First-principles data

I substituting for Te (site 1 of 2) in Y8BTe4Se3 (R-3m) (1 in 8) was studied in vdW-DF3-opt2 (remark: doubtful: it includes the strain energy of another functional's geometry), where its substitution energy E_sub equals 0.2 eV. Al₃GaLa (No. 107) was studied in HSE06 hybrid DFT, where its density of electronic states g(E) within roughly 0.2 eV on either side of the Fermi level equals 0.435 states/eV per atom. Within DFT (PBEsol), Cl₁₈K₂RbV₃ (No. 44) (remark: doubtful) is found to have an electron band mass of 1.66 m_0. Within DFT (PBEsol), a neutral Ni vacancy (14-fold site) in Al₅Ni₃Pt₂ (No. 123) (40-atom cell, from the pure elements) is found to have a defect formation enthalpy ΔHf of 1.2 eV. Within HLE17, a substitutional Cu atom (12-fold site) in beta-tungsten (1 in 32) is found to have a density of electronic states g(E) within roughly 0.4 eV on either side of the Fermi level of 0.538 states/eV per atom. Within HSE12s, a (110)-oriented La₂NiSn₄ surface (No. 38) (6.4 Å film) (remark: doubtful: it includes the strain energy of another functional's geometry) is found to have a surface energy σ of 0.9 J/m². Within MACE-MPA-0+D3(BJ) (machine-learned potential), a (112̄0)-oriented CuOSSc surface (No. 166) (9.0 Å film) is found to have a surface energy σ of 1.2 J/m². A film, in (100) orientation, of Sc₂SnZn₂ (about 10 Å thick (on the ordered crystal's own axes), with Y for the outermost Sc) was studied in r2SCAN meta-GGA, where its density of electronic states g(E) within roughly 0.2 eV on either side of the Fermi level equals 0.606 states/eV per atom. Al₂In₃NP₄ (No. 8) was studied in MACE-MPA-0+D3(BJ) (machine-learned potential), where its Voigt–Reuss–Hill shear modulus equals 31.90 GPa, its Hill-averaged Young's modulus equals 85.35 GPa, its Poisson's ratio (Voigt–Reuss–Hill average) equals 0.338, its hardness (Vickers, empirical estimate) equals 4.817 GPa, its longitudinal sound velocity vl (polycrystalline) equals 5.521 km s⁻¹ and its transverse sound velocity vt of the polycrystalline aggregate equals 2.733 km s⁻¹. Within PET-OMat-S (machine-learned potential), CoCu₃Mn₂Ni₂ (No. 69) is found to have a Voigt–Reuss–Hill shear modulus of 67.33 GPa, a Hill-averaged Young's modulus of 175.8 GPa, a maximum zone-centre phonon frequency ω_max of the modelled cell of 285.8 cm⁻¹, an enthalpy of mixing ΔH_mix from the P4/mmm end members MnCo₂Ni and MnCu₂Ni of 7.068 meV per atom, a Poisson's ratio (Voigt–Reuss–Hill average) of 0.305 and a longitudinal sound velocity vl (polycrystalline) of 5.347 km s⁻¹. Within r²SCAN-L, a neutral Y-on-Ir antisite in InIrY₂ (No. 123) (32-atom cell) is found to have a density of electronic states g(E) within roughly 0.4 eV on either side of the Fermi level of 0.631 states/eV per atom. Within DFT-LDA, the (101̄1) surface of potassium calcium bromide (KCaBr₃) (No. 148) (12.5 Å film) is found to have an E_vac − E_CBM of 2.5 eV.